First-principles data

## monoclinic barium cadmium phosphide (BaCdP) (C2/m)
r²SCAN+rVV10 results
minimum Cd–P interatomic distance: 2.71 Å
minimum Ba–P interatomic distance: 3.23 Å

## monoclinic C9H10O2 (P2_1)
r²SCAN+rVV10 results
hydrostatic pressure coefficient of the energy gap: -92.3 meV/GPa
calculated dE_g/d ln V: 1.12 eV
calculated volume deformation potential of the minimum direct band gap: 1.36 eV
K: 12.2 GPa

## rhombohedral ordered Mg0.5Hg0.5I (R-3m)
r²SCAN+rVV10 shifted to the HSE06 gap results
ordinary-ray index of refraction at a wavelength of 589 nm: 2.15
refractive index along the c axis at 589 nm: 2.09

## orthorhombic sodium cerium tungsten nitride (Na2CeWN4) (Pmn2_1)
DFT-r2SCAN results
Vzz at the W nucleus: 29.7 ×10²¹ V/m²
asymmetry parameter η of the W EFG tensor: 0.44

## orthorhombic CsRbSbF5 (Cmcm)
DFT-r2SCAN results
absolute value of the nuclear quadrupole coupling constant of rubidium: 4.84 MHz
Rb NQR frequency ν_NQR (highest line): 2.46 MHz
Vzz at the Sb nucleus: -31.5 ×10²¹ V/m²
asymmetry parameter η of the Sb EFG tensor: 0.06
absolute value of the nuclear quadrupole coupling constant of antimony: 413 MHz
Sb NQR frequency ν_NQR (highest line): 124 MHz

## BaSmCuS3 (Cmcm)
DFT-r2SCAN results
absolute value of the nuclear quadrupole coupling constant of copper: 7.92 MHz
Cu NQR frequency ν_NQR (highest line): 4.14 MHz

## La11Mn3C18 (R-3)
DFT-r2SCAN results
per-atom electron population of the occupied La(5d) states: 1.8
VBM-referenced center of mass of the occupied La 5d partial DOS: -2.83 eV
per-atom electron population of the occupied La(4f) states: 0.2
VBM-referenced center of mass of the occupied La 4f partial DOS: -1.90 eV
per-atom electron population of the occupied Mn(3d) states: 5.8
VBM-referenced center of mass of the occupied Mn 3d partial DOS: -1.74 eV

## triclinic Li3BP2O8 (P-1)
DFT-r2SCAN results
C45: -6.2 GPa
C46: 5.0 GPa
C56: -0.8 GPa

## Ba2InV3O11 (P21/c)
r²SCAN shifted to the HSE06 gap results
n (E ∥ b, λ = 589 nm): 2.03
refractive index along the c axis at 589 nm: 2.04
refractive index along a* (λ = 589 nm): 2.06

## Ni2TiTe3 (P21/m)
DFT-HSE06 results
calculated energy gap: 0.0 eV

## tetragonal LaAu2Sn2 intermetallic (I4/mmm)
DFT-r2SCAN results
La 5d PDOS at EF (states/eV/La atom): 0.41
La 4f PDOS at EF (states/eV/La atom): 0.086
Au 5d PDOS at EF (states/eV/Au atom): 0.074
Sn 5s PDOS at EF (states/eV/Sn atom): 0.068
Sn 5p PDOS at EF (states/eV/Sn atom): 0.29

## BaGeSe3 (C2/m)
r²SCAN+rVV10 results
avg. Bader vol. (Ba): 28.6 Å^3
avg. Bader vol. (Ge): 15.2 Å^3
avg. Bader vol. (Se): 34.1 Å^3

## K3Ag(SCN)4 (P21/c)
DFT-r2SCAN results
me* at 19° from c: 1.1 m_0
conduction-band effective mass along b: 1.1 m_0
electron mass in a direction 19° away from the perpendicular to the b–c plane: 2.4 m_0

## Li4SrCu3F12 (Im-3)
r²SCAN+U results
magnetic moment at the Cu site: 0.79 Bohr magnetons
magnetic moment at the F site: 0.05 Bohr magnetons

## Ra2AgF6 (Cmce)
DFT-r2SCAN results
electron density-of-states effective mass: 8.1 m_0
effective density of states at the conduction band edge at 300 K: 5.8e+20 cm⁻³
energy difference from the first conduction band to the next with the same spin: 0.00 eV
opposite-spin CB edge relative to the overall CB minimum: 3.40 eV
mh*: 3.4 m_0
effective hole mass for density of states calculations: 5.8 m_0

## YCo2Zn10 (Fmmm)
DFT-r2SCAN results
Vzz at the Y nucleus: -5.83 ×10²¹ V/m²
asymmetry parameter η of the Y EFG tensor: 0.14
Vzz at the Co nucleus: 2.50 ×10²¹ V/m²
asymmetry parameter η of the Co EFG tensor: 0.14
absolute value of the nuclear quadrupole coupling constant of cobalt: 25.3 MHz
Co NQR frequency ν_NQR (highest line): 5.42 MHz